Formula  Symmetry  Method  Result
cubic double perovskite Sr2GaSbO6  -  PBEsol  volume 12.2 Å³ per atom
TiTa2Ge2Si4  C2  PBE  density of states within about 0.2 eV of the Fermi level 0.256 states/eV per atom